Compound, Case, Method, Remark, Quadrupole coupling C_Q of ¹⁷O [MHz], Field-gradient asymmetry η
low-density non-crystalline InGaZnO4 (mass density 5.53 g/cm³), "O atom (bonded to 3 Ga; 3.15 Å from the defect) at an O vacancy holding one H (charge +1; as H on metal; the missing O was bonded to 3 Ga and 1 Zn; nearest metals Ga at 2.1 Å, Zn at 2.2 Å, Ga at 2.4 Å, Ga at 2.5 Å and Ga at 3.1 Å)", r2SCAN meta-GGA, such values missed their lab check; a learned potential made the glass; the structure isn't a minimum in HSE06, 5.48, 0.21